* HfSn3Se8 (P2/m), sheet, 1 layer: PBE+D3(BJ) (remark: doubtful: the gap is so narrow that the bands may be crossed or inverted) theoretical E_g (direct) 0.662 eV
* CuAlTe2 (R3m), neutral Cu interstitial, 28-atom cell: PBEsol maximum displacement of a host atom from its unrelaxed position 2.278 Å
* MgZn₅O₆ (magnesium zinc oxide) (Cm): PBE theoretical maximum gap around the Fermi energy 1.150 eV, theoretical energy gap between occupied and unoccupied states 1.150 eV
* PbSeO₃, 2D sheet: HSEsol ionization potential (IP) 6.74 eV
* TlBS3 (P21/c), (010) surface, 11.8 Å film: LDA ionization potential (IP) 4.91 eV
* In₂Ga₃As₃Sb₂ (P1), Ge-for-Sb substitution (next to 1 Ga and 3 In), substitution level 1/6: LDA (remark: doubtful: the moment doesn't fit the electron count, so bands are partly filled on this k-mesh) total spin magnetic moment of the cell 0.567 μ_B, maximum site-projected spin moment 0.093 μ_B
* ordered Ta₀.₅Nb₀.₅P (Pc): HSE06 (remark: doubtful: it includes the strain energy of another functional's geometry) alloy formation enthalpy from the I41md parent compounds NbP and TaP -1.062 meV atom⁻¹
* GeCr₂SiSe₆, In-for-Si substitution in a sheet, substitution level 1/4: LDA (remark: doubtful) EA 5.27 eV
* BiSbSTe₂, 2D sheet: optB88-vdW EA 4.44 eV
* Si₆Ge₅Sn (P3m1): PBEsol density of states N(E) averaged over approximately E_F ± 0.4 eV 0.085 states/eV per atom
* Na₃AlGeSe(010) surface (Ima2), slab thickness = 13.8 Å: PBE+D3(BJ) theoretical E_g (direct) 0.686 eV
* Ba₂TiSnO₆ (barium titanium tin oxide) (Fm3̄m), In-for-Sn substitution, substitution level 1/4: PET-MAD-S 1.6+D3(BJ) (machine-learned potential) substitution energy 1.53 eV